DFT results

transition-state theory on RPBE with r²SCAN+rVV10's prefactor gives a homoepitaxial Mo adatom at a close-packed step of Mo(110), Ru solute atoms sitting in every other site of the step edge (remark: the same calculation in r2SCAN+rVV10 missed its lab check on barriers; the added element's arrangement is assumed; the prefactor is assumed, and may be tenfold off) an interlayer mass-transport rate per path, exchange mechanism, downward, at 25 °C of 2100 s⁻¹, an interlayer mass-transport rate per path, exchange mechanism, downward, at 100 °C of 140000 s⁻¹, an interlayer mass-transport rate per path, exchange mechanism, downward, at 250 °C of 1.6e+07 s⁻¹ and an interlayer mass-transport rate per path, exchange mechanism, downward, at 400 °C of 2.2e+08 s⁻¹.

r²SCAN with semicore states gives an O atom (bonded to 3 Ga at 1.83 to 2.29 Å) in non-crystalline InGaZnO4 formed by cooling at 3 kelvin per picosecond (non-defective cell, melt-quench realization 1) (remark: such values missed their lab check; a learned potential made the glass; the sign means little, as η is near 1) a ¹⁷O quadrupolar coupling constant C_Q of 4.56 MHz.

LAK on r²SCAN geometries gives an In atom (neighbours O at 2.07, 2.10, 2.19, 2.20 and 2.28 Å; nearest metal Ga at 2.96 Å; 4.21 Å from the defect) at an O vacancy (charge +1; the missing O was bonded to 2 Ga and 1 Zn; nearest metals Ga at 1.9 Å, Zn at 1.9 Å, Ga at 1.9 Å, Ga at 3.1 Å and Ga at 3.3 Å) in a-In–Ga–Zn–O with cation ratio In:Ga:Zn = 1:2:1 (remark: a learned potential made the glass; the structure isn't a minimum in HSE06; this form is never the stable one in HSE06) an integrated s spin density within the atom's PAW sphere of 0.001 electrons, an atomic p spin population (PAW sphere) of 0.000 electrons and a d component of the site-projected spin magnetisation (PAW sphere) of 0.000 electrons.

HSE06-D3(BJ)//r²SCAN+rVV10 predicts that the reaction SiH2Cl2(g) → SiHCl2* + H* (dissociative adsorption; SiHCl2 goes to the P atom and H to the Ge atom) at the two atoms of one dimer (bare Ge and bare P) on clean Ge(001) 2×1 (surface supercell of 2.56 nm²) (remark: not checked against measurements; its electronic state is in doubt) has an adsorption energy before reaction (negative if bound) of -0.69 eV and an E(product) − E(separated reactants) of -1.75 eV.

harmonic transition-state theory on r²SCAN+rVV10//rev-vdW-DF2 predicts that the elementary step Ni(cyclo[C(CHCH3)CHCHCHCH])* → Ni* + cyclo[C(CHCH3)CHCHCHCH]* over NiAl(110) with mixed Al/Ni termination (remark: the same calculation in rev-vdW-DF2 missed its lab check on barriers; DFT didn't follow the whole path) has a log10 of the forward rate constant in s⁻¹ at 200 °C of -1.9, a log10 of the forward rate constant in s⁻¹ at 300 °C of 0.7, a log10 of the forward rate constant in s⁻¹ at 400 °C of 2.6 and a log10 of the reverse rate coefficient in s⁻¹ per surface site at 300 °C, for unit coverages of the reacting species of 9.8.

r²SCAN + Boltzmann transport with a constant relaxation time predicts that BTi (Pnma) (r2SCAN-optimized geometry with lattice parameters b < c < a) (remark: this method missed its lab check on Hall coefficients for a constant mean free path; so anisotropic that a polycrystal's value can lie far from the mean) has an ordinary R_H at 295 K (H ∥ a, low-field limit, negative if electron-like) of 0.491 ×10⁻¹⁰ m³/C, an ordinary R_H at 295 K (H ∥ b, low-field limit, negative if electron-like) of 2.49 ×10⁻¹⁰ m³/C, an ordinary Hall coefficient R_0 in the low-field limit (T = 295 K, H ∥ c, negative for electrons) of 0.680 ×10⁻¹⁰ m³/C and a direction-averaged initial slope dρ_H/dB of the ordinary Hall resistivity at 295 K (negative if electron-like) of 1.22 ×10⁻¹⁰ m³/C.

r²SCAN+rVV10 gives the band of the bend of OH bonded to Hf and Si (one mode per cell) at the reacting site after the step O-H* + HfCl4 → O-HfCl3* + HCl on a-SiO2 with 4.1 surface OH sites per nm² (simulation cell of 1.5 nm²) (remark: such values missed their lab check in r2SCAN+rVV10; one small patch, and a learned potential made the glass; the product may have lower forms) a vibrational frequency in the harmonic approximation of 1206 1/cm and a harmonic wavenumber ν̃ of the deuterated analogue (D instead of H) of 928 1/cm.

r²SCAN on r²SCAN+rVV10 geometries predicts that a Ta atom (bonded to 5 O) of gaseous pentaethoxotantalum (Ta(OEt)5) (one molecule in free space) has a ground-state QTAIM charge of Ta of 2.86 e and a Q_Bader of Ta (final state, incl. core-hole charge) of 2.72 e.

HSE06 gives the Pt interstitial (Pt_i) in zinc-blende CSi a nearest-neighbor Pt-C distance (charge state +2) of 1.85 Å, a nearest-neighbor Pt-C distance (charge state +1) of 1.96 Å and a nearest-neighbor Pt-C distance (charge state 0) of 1.99 Å.

r²SCAN+rVV10 predicts that the reaction P-O + HCl → P-Cl + H-O of one molecule with one P-O bond in glassy phosphosilicate network of composition Si32P4O74 with 0.125 P atoms per Si (prior to reaction, with the molecule alongside one representative 1.57 Å bond between the attacked P, bound to 4 O, and the leaving O, bridging 1 P and 1 Si at 134°) (remark: the glass is a bond-switching model) has a net atomic charge on the attacked P (Bader) of 3.76 e, a Bader effective charge of the departing O atom of -1.59 e, a net Bader charge on the reacting molecule's Cl of -0.37 e and a q_Bader(transferred H) of 0.37 e.

non-spin-polarized r²SCAN+rVV10//rev-vdW-DF2 predicts that the reaction SiF4* → SiF3* + F* on CsCl-type RuSi(110) (remark: the same calculation in rev-vdW-DF2 missed its lab check; these minima needn't be the lowest) has an E_a,fwd (from the adjacent pre-TS minimum) of 0.043 eV and a barrier of the reverse reaction from the nearest minimum on the product side of the transition state of 0.165 eV.

PBEsol + transition-state theory with r²SCAN vibrations predicts that V_Al at the fcc Al(210) surface (ideal, unreconstructed surface) (remark: the same calculation in r2SCAN missed its lab check on pure metals' adatoms; this ideal face wouldn't be stable in equilibrium) has a log10 D of the defect itself, not weighted by its concentration, in cm²/s at 300 °C along [001] of -6.5.

HSE06 on r²SCAN geometries predicts that an O atom (bonded to 2 In, 1 Ga and 1 Zn; 2.66 Å from the defect) at interstitial H (charge -1; as H on metal; nearest metals In at 1.7 Å, Ga at 2.5 Å, Ga at 2.6 Å, Ga at 3.3 Å and Ga at 3.3 Å) in a-In–Ga–Zn–O with cation ratio In:Ga:Zn = 2:2:1 (remark: such values missed their lab check; a learned potential made the glass; the structure isn't a minimum in HSE06; usually not the lowest form at this charge) has a ¹⁷O quadrupolar coupling constant C_Q of -2.41 MHz.

LC-ωPBE-D3(BJ)/SMD//B3LYP-D4 with no outer waters gives the aqueous conversion of [Fe(C3H4N2)(H2O)5]²⁺ (octahedral, quintet, ligand bound by 1 ring N, protonated at ring N) to [Fe(C3H4N2)(H2O)6]²⁺ (pentagonal bipyramidal, quintet, ligand bound by 1 ring N, protonated at ring N) (balanced by liquid water; ligand, in any protonation state: imidazole) (remark: not checked against measurements) a ΔG°(25 °C) of 37.2 kJ mol⁻¹.

TASK predicts that near-interface V_O, monoclinic HfO2(001) on amorphous SiO2 (at a depth of 0.5 Å in monoclinic HfO2 from interface 2) (remark: one site in one model; includes a wider rearrangement of the stack; the same calculation in HSE06 missed its lab check) has an E(+2/+1) − E_v, m-HfO2 of 2.77 eV and an E(+1/0) − E_v, m-HfO2 of 3.41 eV.

LDA gives polar orthorhombic (Pca21) ZrO2 with Al on 6.25% of the cation sites and compensating vacancies on 1.56% of the O sites ((111) film, +1% biaxial strain, one Zr30Al2O63 SQS, lowest-barrier unconstrained switching path found, 32 f.u.) (remark: not checked against measurements) a polarization switching barrier of 28.7 meV per formula unit.

PBEsol on HSE06 geometries predicts that interstitial Ga in wurtzite GaN (P63mc) (charge +2, spin 1/2, about C3v symmetry, nucleus: Ga with 3 N at 1.94 to 1.95 Å and 6 Ga at 2.43 to 2.51 Å, part of the defect and with the most spin) has a ⁶⁹Ga nuclear quadrupole coupling eQV_zz/h of 1.70 MHz and a Voronoi spin population of the atom of 0.287 electrons.

PBE0-D3(BJ)/SMD//B3LYP-D4 predicts that the rupture of the Si–N linkage upon OH⁻ attack on Si(OH)3–NHSiH3 (a molecular model of silicon nitride) in aqueous media (plus 3 explicit H2O, etchant conc. 1 M, proceeding associatively) (remark: this method missed its lab check; ωB97M-V's Si-N barriers are far below those from measured etch rates) has an effective activation Gibbs energy at 25 °C (maximum rise above the lowest preceding minimum, reactants included) of 59.8 kJ mol⁻¹ and a per-bond log10 TST rate (rate in s⁻¹) for 1 M etchant at T = 25 °C of 2.3.

HSE06 predicts that Cl_i defect in amorphous In-Ga-Zn oxide, cation ratio In:Ga:Zn = 3:2:1 (at a site hosting a chloride anion at q = -1, Cl coordinated to two In (2.59 Å, 2.86 Å), E_F = E_C, ½Cl2 reference) (remark: a learned potential made the glass; not checked against measurements; one site in one model; includes a lasting rearrangement of the glass) has an E_f (q = -1) of -0.07 eV.

ωB97X-D3(BJ) predicts that the gas-phase abstraction InF3 + SiH3 → InF2 + SiH3F has a net atomic charge of In in the first product by Hirshfeld partitioning of 0.71 e, a new Si–F bond length in the second product of 1.61 Å, a second-product Mayer bond order for the newly created Si–F bond of 1.06 and a Hirshfeld partial charge q(Si) in the second product of 0.43 e.

ωB97M-V//ωB97X-D3(BJ) gives the gas-phase dissociation Fe(C4H6)(CO)3 → Fe(CO)3 + 1,3-C4H6 (ligand: butadiene) (remark: not checked against measurements; the double hybrid and the other functionals disagree) a ΔE_diss(0 K) of 2.33 eV.

HSE06 on r²SCAN geometries predicts that an O atom (bonded to 3 In; 3.01 Å from the defect) at an O vacancy (charge 0; the missing O was bonded to 4 In; nearest metals In at 1.6 Å, In at 2.1 Å, In at 2.1 Å and In at 2.7 Å) in In2O3 with an amorphous structure (remark: such values missed their lab check; a learned potential made the glass; it may ionize in a larger cell) has a ¹⁷O quadrupolar coupling constant C_Q of 4.09 MHz.

transition-state theory on rev-vdW-DF2//r²SCAN+rVV10 predicts that the reaction N-H* + Si2Cl6 → N-Si(SiCl3)Cl2* + HCl on a-Si3N4 with 4.3 NH2/nm² and 4.3 NH/nm² (1.16 nm² supercell, gas pressure 10 Pa) (remark: this method missed its lab check on sticking probabilities; its edge-sharing tetrahedra may be unusually reactive; one patch of a glass that a learned potential made; the slab has a lower form) has a log10 of the fraction of impinging molecules that react at 250 °C of -2.5.

HSE06 gives O_i defect in amorphous In-Ga-Zn oxide, cation ratio In:Ga:Zn = 5:1:6 (site of a peroxide dumbbell at defect charge 0, one O lying 1.88 Å from Ga and 1.98 Å from Zn, its partner 1.98 and 2.01 Å from two Zn atoms) (remark: a learned potential made the glass; not checked against measurements, and a related check on crystals missed; the RPA puts such levels lower in energy; one site in one model; includes a lasting rearrangement of the glass) a (0/2-) charge transition level below the CBM of 0.65 eV.

rev-vdW-DF2 predicts that the band of the antisymmetric deformation of SiH3 bonded to Si (2 modes per cell) at the reacting site before the step Si2H5* → SiH* + SiH4(g) (at two bonded surface atoms (Si-Si2H5 and Si-H)) on otherwise H-covered Si(110) (1.3 nm² cell) (remark: not checked against measurements) has a per-cell infrared absorption intensity for light polarized normal to the surface of 34 km/mol.

r²SCAN+rVV10 gives the reaction Si-C + H2 → Si-H + H-C of one molecule with one Si-C bond in non-crystalline SiOCN with 11 atom % H (represented by Si40O40N18C10H14) (at one 1.98 Å bond picked for a low transition state, with the attacked Si bonded to 2 O, 1 N and 1 C, and the leaving C to 2 H and 2 Si at angles of 97°, 109° and 140° to the bond) (remark: this method missed its lab check on reaction energies; the glass is a bond-switching model) a ΔE_rxn (vs. free molecule + empty glass, negative = favourable) of -2.03 eV.

r2SCAN gives the Mg interstitial (Mg_i) in m-HfO2 (lowest-energy state along the hop path) (remark: a rival form or path lies close; not checked against measurements) a relaxation volume in charge state +2 with the Fermi level at the valence band maximum of 6.9 Å3 and a V_rel (q = +2, E_F = CBM) of 8.6 Å3.

r²SCAN with half a core hole gives an O atom (neighbours Ga at 1.94 Å (which has 4 O), Ga at 1.98 Å (3 O), In at 2.23 Å (6 O), In at 2.41 Å (5 O); 1.71 Å from the defect) at an O vacancy (charge 0; the missing O was bonded to 1 In and 2 Ga; nearest metals Ga at 1.4 Å, In at 1.9 Å, Ga at 2.0 Å, In at 3.5 Å and In at 3.6 Å) in a-In–Ga–Zn–O with cation ratio In:Ga:Zn = 4:1:1 (broadened by 1 eV, energy scale aligned to the experimental peak of ZnO) (remark: not checked against measurements; a learned potential made the glass) an O K-edge absorption intensity at the top of peak 1 of 2 (as a cross section) of 1.20 Mb and an O K-edge absorption cross section at the 2nd of 2 peaks of 1.16 Mb.

r²SCAN with semicore states gives an O atom (bonded to 1 In and 2 Ga at 1.82 to 2.18 Å) in amorphous InGaO_x (In/Ga = 1/2) (non-defective cell, melt-quench realization 1) (remark: such values missed their lab check; a learned potential made the glass) a ¹⁷O quadrupolar coupling constant C_Q of 4.45 MHz.

r2SCAN predicts that a vacant Os site on the Os/Si-terminated (110) facet of OsSi (structure type CsCl) (ideal, unreconstructed surface) (remark: not checked against measurements; uses lower magnetic states in which it wasn't relaxed; this ideal face wouldn't be stable in equilibrium) has a Vineyard pre-exponential factor of the jump rate across [001] of 19 THz and an abs(ν‡), imaginary mode at the transition state, across [001] of 2.2 THz.

r²SCAN+rVV10//rev-vdW-DF2 gives the reaction CH2N* → HCN* + H* on Al-terminated θ-CuAl2(001) (remark: not checked against measurements; the surface itself rearranges) a reaction energy with each species adsorbed separately of 1.16 eV.

r²SCAN+rVV10//rev-vdW-DF2 gives the reaction SiClI* → SiCl* + I* on Si-terminated IrSi(011) (axes b < a < c) (remark: the same calculation in rev-vdW-DF2 missed its lab check; no saddle, as the path falls straight to the products) a ΔE_max of the proposed path vs. adsorbed reactant of 0.31 eV.